Simulation summary

CsAuZn2 (space group R3m) by r²SCAN => magnetic moment per atom 0.0 μB/atom
orthorhombic MgAlAsSe (space group Pmm2) by HSE => magnetic moment per atom 0.0 μB/atom
BaAg9 (space group C2/m) by GGA-PBEsol => magnetic moment per atom 0.0 μB/atom
cubic LiMoRuIn (space group F-43m) by r²SCAN+rVV10 => magnetic moment per atom 0.0 μB/atom
tetragonal CaSm2Se4 (space group I-42d) by HSEsol (remark: 4f moments left out) => magnetic moment per atom 0.0 μB/atom
alpha-germanium monosulfide by r²SCAN+D4 => magnetic moment per atom 0.0 μB/atom
hexagonal NbAlB4 (space group P6/mmm) by GGA-PBEsol => magnetic moment per atom 0.0 μB/atom
monoclinic Nb2Mo2C3 (space group C2/c) by r²SCAN => magnetic moment per atom 0.0 μB/atom